Calculated properties

HSE06 on r²SCAN geometries gives an O atom (neighbours Zn at 1.96 Å (which has 5 O), Zn at 1.98 Å (3 O), Zn at 1.99 Å (5 O), Zn at 2.30 Å (5 O), Zn at 2.44 Å (5 O); 3.79 Å from the defect) at an O vacancy holding one H (charge -1; as H on metal; the missing O was bonded to 2 In and 2 Zn; nearest metals Zn at 2.0 Å, In at 2.0 Å, Zn at 2.2 Å, In at 2.4 Å and Zn at 3.1 Å) in amorphous In-Ga-Zn oxide (In:Ga:Zn = 5:1:6) (remark: such values missed their lab check; a learned potential made the glass; it may ionize in a larger cell; metals trap two of the electrons, and in HSE06 such forms are almost never as stable as charge +1) a quadrupole coupling C_Q of ¹⁷O of -1.86 MHz and a field-gradient asymmetry η of 0.60.
r2SCAN gives an O atom (bonded to 3 Zn; 3.46 Å from the defect) at an O vacancy (charge +2; the missing O was bonded to 1 Ga and 3 Zn; nearest metals Ga at 2.0 Å, Zn at 2.1 Å, Zn at 2.7 Å, Zn at 2.8 Å and Ga at 3.4 Å) in amorphous multicomponent oxide with In, Ga and Zn cations in a mole ratio of 1:3:6 (remark: such values missed their lab check; a learned potential made the glass) a quadrupole coupling C_Q of ¹⁷O of 4.29 MHz and a field-gradient asymmetry η of 0.18.
LAK on r²SCAN geometries predicts that an O atom (bonded to 2 Ga and 1 Zn at 1.90 to 2.07 Å) in amorphous multicomponent oxide with In, Ga and Zn cations in a mole ratio of 1:4:1 (no defects, quench #7) (remark: such values missed their lab check; a learned potential made the glass) has a quadrupole coupling C_Q of ¹⁷O of 3.64 MHz.
LAK on r²SCAN geometries predicts that an O atom (bonded to 2 In and 1 Ga; 2.80 Å from the defect) at interstitial H (charge -1; as H on metal; nearest metals Zn at 1.6 Å, In at 2.0 Å, In at 2.7 Å, Ga at 3.1 Å and In at 3.4 Å) in amorphous multicomponent oxide with In, Ga and Zn cations in a mole ratio of 3:1:1 (remark: such values missed their lab check; a learned potential made the glass; usually not the lowest form at this charge) has a quadrupole coupling C_Q of ¹⁷O of 4.77 MHz.
r2SCAN gives an O atom (bonded to 3 Ga; 3.16 Å from the defect) at an O vacancy with one H 3.6 Å away (charge -1; as H on metal; the missing O was bonded to 3 In and 1 Ga; the metals nearest to the vacant site are Zn at 1.5 Å, Ga at 1.6 Å, In at 2.5 Å, Zn at 2.8 Å and Zn at 3.5 Å) in amorphous multicomponent oxide with In, Ga and Zn cations in a mole ratio of 3:1:2 (remark: such values missed their lab check; a learned potential made the glass; it may ionize in a larger cell; metals trap two of the electrons, and in HSE06 such forms are almost never as stable as charge +1) a quadrupole coupling C_Q of ¹⁷O of 5.24 MHz and a field-gradient asymmetry η of 0.42.
LAK on r²SCAN geometries gives an O atom (bonded to 4 Zn at 1.91 to 2.05 Å) (the lower in coupling of 2 such) in a-Ga-Zn-O (cation ratio Ga:Zn = 1:5) (no defects, quench #6) (remark: such values missed their lab check; a learned potential made the glass) a quadrupole coupling C_Q of ¹⁷O of 1.74 MHz.
LAK on r²SCAN geometries gives an O atom (bonded to 4 In at 2.07 to 2.24 Å) in a-In-Zn-O (cation ratio In:Zn = 5:1) (no defects, quench #7) (remark: such values missed their lab check; a learned potential made the glass; the sign means little, as η is near 1) a quadrupole coupling C_Q of ¹⁷O of 2.10 MHz.
HSE06 on r²SCAN geometries predicts that an O atom (bonded to 1 In and 2 Ga; 2.70 Å from the defect) at an O vacancy holding one H (charge +1; as H on metal; the missing O was bonded to 1 In and 2 Ga; nearest metals Ga at 1.7 Å, Ga at 1.8 Å, In at 2.6 Å, Ga at 3.3 Å and In at 3.7 Å) in a-In-Ga-O (cation ratio In:Ga = 1:5) (remark: such values missed their lab check; a learned potential made the glass) has a quadrupole coupling C_Q of ¹⁷O of 4.32 MHz.
r²SCAN with semicore states gives an O atom (bonded to 2 In and 2 Zn at 1.95 to 2.59 Å) in amorphous multicomponent oxide with In, Ga and Zn cations in a mole ratio of 1:3:2 (no defects, quench #6) (remark: such values missed their lab check; a learned potential made the glass) a quadrupole coupling C_Q of ¹⁷O of 4.06 MHz.
HSE06 on r²SCAN geometries gives an O atom (bonded to 2 Ga and 1 Zn; 3.48 Å from the defect) at interstitial H (charge -1; as H on metal; nearest metals Ga at 1.6 Å, Ga at 1.6 Å, Ga at 2.9 Å, Ga at 3.0 Å and Ga at 3.3 Å) in a-Ga-Zn-O (cation ratio Ga:Zn = 5:1) (remark: such values missed their lab check; a learned potential made the glass; usually not the lowest form at this charge) a quadrupole coupling C_Q of ¹⁷O of 6.29 MHz.
LAK on r²SCAN geometries predicts that an O atom (bonded to 3 Ga; 2.72 Å from the defect) at an O vacancy (charge 0; the missing O was bonded to 3 Ga; nearest metals Ga at 1.4 Å, Ga at 1.8 Å, Ga at 2.2 Å, Ga at 2.8 Å and Ga at 3.0 Å) in amorphous Ga2O3 (remark: such values missed their lab check; a learned potential made the glass) has a quadrupole coupling C_Q of ¹⁷O of 4.70 MHz.
r2SCAN gives an O atom (bonded to 3 In; 3.93 Å from the defect) at an O vacancy (charge 0; the missing O was bonded to 3 In; nearest metals In at 1.5 Å, In at 2.3 Å, In at 2.8 Å, In at 3.8 Å and In at 3.9 Å) in amorphous multicomponent oxide with In, Ga and Zn cations in a mole ratio of 4:1:1 (remark: such values missed their lab check; a learned potential made the glass; includes a lasting rearrangement of the glass) a quadrupole coupling C_Q of ¹⁷O of 5.52 MHz and a field-gradient asymmetry η of 0.37.